C15H24N2O4 [P1, No. 1]; r2SCAN+rVV10; electron effective mass at 8° from the a axis 0.96 m₀; electron effective mass m* along a direction tilted 8° from the reciprocal axis b* 1.6 m₀
NbAsO4 [P-1, No. 2]; r²SCAN; electron effective mass at 19° from the a axis 1.2 m₀; electron effective mass along an axis tilted 15 degrees from [110] 1.5 m₀; conduction-band effective mass at 4° from the normal to the (001) plane 12 m₀
Zr2Ba3S7 [Cmmm, No. 65]; r2SCAN+rVV10; me*[001] 0.19 m₀; effective electron mass in the a direction 0.21 m₀
PaLuO4 [P4/mmm, No. 123]; r²SCAN; me* in the ab plane 1.7 m₀; me*[001] 1.3 m₀
PdCuBiTe3 [P2_12_12_1, No. 19]; r2SCAN+rVV10; me*[001] 0.29 m₀; effective electron mass in the a direction 0.36 m₀; effective mass of electrons along the crystallographic b axis 0.48 m₀
UCaTlBr6 [P-31c, No. 163]; r2SCAN+U; me* in the ab plane 2.3 m₀; me*[001] 3.4 m₀
CoCsC4O4 [I-4, No. 82]; r²SCAN; me* in the ab plane 2.3 m₀; me*[001] 2.4 m₀
AlCdSbTe [R3m, No. 160]; r2SCAN+rVV10; me* in the ab plane 0.10 m₀; me*[001] 0.13 m₀